First-principles data

We ran HSE06 on the (100) facet of Zn3BeS4 (I-42m) (10.5 Å film) and found that its calculated energy band gap is 2.34 eV.